Ag1 Bi2 Br1 S3 in #11; DFT (PBEsol); lattice constant a 7.706 angstrom; lattice parameter b 3.981 angstrom; unit cell dimension c 10.86 angstrom; mass density 7.149 g/cm3; ⟨dNN⟩ 2.716 angstrom; β (conventional cell) 101.9 °
ordered Ba1.5Sr0.5Bi in #71, (100)-oriented surface, 5.3 Å film; PET-OMAD-S (machine-learned potential); surface energy 0.23 J/m2
Mg4ZnO5 in R-3m, F substituting for O (site 3 of 3), 1 in 20; DFT (PBE) (remark: doubtful); net spin magnetization integrated over the cell 0.125 μB; maximum local spin moment 0.008 μB
Zn3SSeTe in P3m1; DFT (PBEsol); computed minimum direct energy gap 0.247 eV
Cu3 Pd2 in #166; DFT (PBE); density of electronic states g(E) within roughly 0.2 eV on either side of the Fermi level 0.539 states/eV per atom
Hf1 N1 in #194, (10-10)-oriented surface, 5.5 Å film; vdW-DF2; density of electronic states g(E) within roughly 0.2 eV on either side of the Fermi level 0.246 states/eV per atom
RbReN2F2 in C2/c; DFT (PBEsol); mass density 5.554 g/cm3; ⟨dNN⟩ 1.988 angstrom; lattice constant a 8.927 angstrom; lattice parameter b 7.746 angstrom; unit cell dimension c 6.223 angstrom; β (conventional cell) 110.2 °
ordered Hf0.25Zr0.75O2 in #25, neutral oxygen vacancy (VO) (site 4 of 6), 24-atom cell; HSE06@PBE; computed maximum gap around the Fermi energy 3.404 eV; computed gap between the highest occupied and lowest unoccupied levels 1.967 eV
zinc blende GaP in #216, (110)-oriented surface, 17.3 Å film; DFT (PBE); surface energy 0.74 J/m2 [experiment: surface energy 0.94 J/m² ((110) face, fracture energy, fracture experiments)]
Ba4 O9 Ta2 in #176, neutral barium vacancy (VBa) (site 1 of 3), 30-atom cell, from the pure elements; DFT (PBEsol); defect formation energy 9.15 eV
SnGe3O8 in Immm; SevenNet-l3i5 (machine-learned potential); energy of mixing ΔE_mix (reference states: SnO2 and GeO2, both in space group P42/mnm) 39.04 meV atom⁻¹
Pt6 S1 Se10 Te1, 2D form; DFT (PBEsol) (remark: doubtful); ionization energy 5.56 eV
Se2 Si1 in #72, neutral fluorine interstitial (F(i)), 36-atom cell, Se-rich; r²SCAN+D3(BJ)-ATM (remark: doubtful: it includes the strain energy of another functional's geometry); defect formation energy -1.69 eV
ordered Sb2S0.5Se0.5Te2 in #8, 2D form, 1 layer; DFT (LDA) (remark: doubtful: it includes the strain energy of another functional's geometry); formation enthalpy -0.08 eV atom⁻¹
CuBS2 in I-42d, tetragonal, neutral B-on-Cu antisite, 32-atom supercell, elemental reference states; SevenNet-0 (machine-learned potential); defect formation energy 1.88 eV
Al2 N4 Sc1 Y1 in #47; DFT (LDA) (remark: doubtful: the cell and its end members may not have kept one structure); energy of mixing ΔE_mix (reference states: YSc3N4 and YAl3N4, both in space group Pmmm) 150.3 meV atom⁻¹
ordered Cd0.5Zn0.5Se0.5Te0.5 in #160, (11-20)-oriented surface, 8.6 Å film; DFT (PBE); ionization energy 5.47 eV
Fe1 K1 Se2 in #15, (001)-oriented surface, 10.4 Å film; DFT (PBE) (remark: not the ground state); surface energy 0.42 J/m2
C1 O4 Si1, (010)-oriented film, about 8 Å thick (on the ordered crystal's own axes), with Te for the outermost O; hybrid DFT (HSE06); computed minimum direct energy gap 2.835 eV
CoAg2Al3 in P3m1, neutral Ag vacancy (next to 6 Ag, 3 Al and 3 Co), 24-atom cell, from the pure elements; DFT (PBEsol); defect formation energy 0.96 eV
ordered SnS1.5Te0.25Se0.25 in #160; r²SCAN+rVV10; harmonic mean of the directional hole effective masses 0.807 m_0
Ag1 Li2 Na1 S2 in #115; SevenNet-0 (machine-learned potential); mean atomic volume 19.1 A^3/atom
Ca1 F4 Pb1 in #11, oxygen substitutional on fluorine (OF) (site 1 of 4), 12.5% O; DFT (PBE); net spin magnetization integrated over the cell 0.987 μB; maximum local spin moment 0.458 μB
Li1 N3 Si2 in #36, gallium substitutional on silicon (GaSi), 1 in 12; PET-OMat-S (machine-learned potential); substitution energy E_sub 3.26 eV